Simulation summary

Task: estimate the DFT-r2SCAN result for Al substituting for Co at the Σ3 (112)[1-10] symmetric tilt grain boundary in fluorite CoSi2 (one solute atom per 1.04 nm²) (remark: not checked against measurements; the fracture surfaces are metastable; the host has moments that may be an artifact).
Answer: change in Griffith work of interfacial separation per solute atom (Rice-Wang, negative if embrittling), solute at the energetically preferred site on either fracture surface -2.13 eV, work of separation with solute minus that without, per area (solute at the most stable site of either fracture surface) -0.33 J/m2 and free surface segregation energy E_seg (bulk CoSi2 substitutional reference, solute in its lowest-energy site on either fracture surface, exothermic negative) -2.72 eV

Q: What does DFT-r2SCAN give for the N–Sn complex (N_O–Sn_Ga) in GaInO4Zn (space group P2/m) (with its cations ordered, in its lowest form at each charge) (remark: not checked against measurements)?
A: The charge-state +1 relaxation volume, Fermi level pinned to the valence band edge is 11.3 Å^3 and the relaxation volume for q = +1, E_F at the CBM is 14.5 Å^3.

Task: estimate the r2SCAN+rVV10 result for the etch step *RuCl2 + *Cl → RuCl3(g) (the Ru is an adatom, and takes Cl from the terrace) on Ru(0001) with 6.0 Cl per nm² on its terrace (1.01 nm² cell) (remark: not checked against measurements; the product is barely a minimum).
Answer: reverse reaction barrier with the products still adsorbed 0.02 eV

Q: What does detailed balance with unit sticking on optB88-vdW//rev-vdW-DF2 give for Al(C2H5)2Cl adsorbed on Al-terminated θ-CuAl2(001) (remark: the same calculation in rev-vdW-DF2 missed its lab check on binding energies)?
A: The log10(k_d/s⁻¹) for desorption at 200 °C is 1.3, the log10(k_d/s⁻¹) for desorption at 300 °C is 4.0 and the log10(k_d/s⁻¹) for desorption at 400 °C is 6.0.

Q: What does DFT-HSE06 give for Hf on Al's site next to a vacancy of Al in wurtzite AlN (space group P63mc) (in its lowest form at each charge) (remark: not checked against measurements)?
A: The shift of the defect formation energy on -1.5% hydrostatic volume change, q = -1, Fermi level pinned at the valence band maximum is 188 meV, the shift of the defect formation energy on +1.5% hydrostatic volume change, q = -1, Fermi level pinned at the valence band maximum is -197 meV, the formation energy at -2% (001) biaxial strain relative to the unstrained crystal, charge state -1, Fermi level at the valence band maximum is 883 meV, the formation energy at +2% (001) biaxial strain relative to the unstrained crystal, charge state -1, Fermi level at the valence band maximum is -990 meV, the change in defect formation energy at -1% strain under uniaxial stress along [100] for charge state -1, most favorable orientation, Fermi level at the VBM is 154 meV and the change in defect formation energy at +1% strain under uniaxial stress along [100] for charge state -1, most favorable orientation, Fermi level at the VBM is -184 meV.

Q: What does DFT-PBEsol give for randomly placed Ti atoms on Si sites in SiTi (space group Pnma) (12.0 per 100 lattice sites, or 24% of the Si sites) (remark: the lattice partly rebuilt itself on relaxing; a cell changed shape, which a film might not allow)?
A: The typical nearest-neighbour Si–Si separation is 2.44 Å, the typical separation of Si from its nearest Ti neighbour is 2.53 Å and the typical nearest-neighbour Ti–Ti separation is 2.68 Å.

Task: estimate the DFT-r2SCAN result for InLi2Mg (space group Fm-3m) (r2SCAN structure).
Answer: ρ₀ × λ, isotropic constant electron mean free path 11.7 ×10⁻¹⁶ Ω m²

Task: estimate the DFT-r2SCAN result for hafnium-doped wurtzite Al0.67Sc0.33N (12.5% of the cation sites) with 4.17% compensating cation vacancies (stress-free, one quasi-random Al24Sc16Hf6N48 cell).
Answer: static dielectric constant perpendicular to c at fixed strain 10.20 and static k value along c at fixed strain 18.99

Q: What does scalar-relativistic ωB97M-V give for an isolated pair of neutral Mg and La atoms (lowest electronic state found, spin-unrestricted) (remark: unlike r2SCAN's)?
A: The net number of unpaired electrons at 0.7 Å is 3, the net number of unpaired electrons at 0.8 Å is 3, the net number of unpaired electrons at 1.1 Å is 3, the net number of unpaired electrons at 1.2 Å is 3, the net number of unpaired electrons at 1.5 Å is 1 and the net number of unpaired electrons at 1.6 Å is 1.

Q: What does r2SCAN+rVV10 give for an isolated slab with 4 metal-atom layers built from bulk ferroelectric Pca21 HfO2 in the (100) orientation (polar axis c, with 2 × (O replaced by 2 F) on each face per 25 Å² cell) (remark: not checked against measurements; the k-mesh can miss a band edge)?
A: The IP (average of both sides) is 9.66 eV, the electron affinity χ (two-surface average) is 4.47 eV and the calculated band gap (counting any surface states) is 5.19 eV.

Task: estimate the rev-vdW-DF2 result for a cyclo[CH(SiH)CHCHCHCH] adsorbate on Ni-terminated Ni2Si(100) in the δ phase (setting with b < a < c).
Answer: shortest interfacial Si–Ni bond, adsorbate Si to surface Ni 2.27 Å, minimum Si-Si bond length between adsorbate and surface 2.65 Å, shortest interfacial H–Ni bond, adsorbate H to surface Ni 1.58 Å, shortest interfacial C–Ni bond, adsorbate C to surface Ni 2.09 Å, silicon–hydrogen bond length in the adsorbate 1.76 Å and silicon–carbon bond length in the adsorbate 1.95 Å

Q: What does r2SCAN+rVV10 give for polar orthorhombic (Pca21) Hf0.5Zr0.5O2 with Gd on 6.25% of the cation sites and compensating vacancies on 1.56% of the O sites (clamped to the polar phase's (001) plane at -2% biaxial strain, in its own lowest orientation, one quasi-random Hf15Zr15Gd2O63 cell)?
A: The effective coordination number around Gd is 6.4, the mean bond length at Gd sites is 2.292 Å, the effective coordination number around Hf is 6.7, the mean bond length at Hf sites is 2.129 Å, the effective coordination number around Zr is 6.6 and the mean bond length at Zr sites is 2.139 Å.